{"compound": "W2IrRhNi8", "space_group": "P-4m2", "method": "SG4", "remark": "doubtful: it includes the strain energy of another functional's geometry", "energy of mixing from WRhNi4 and WIrNi4 in the F-43m structure [meV/atom]": 0.487}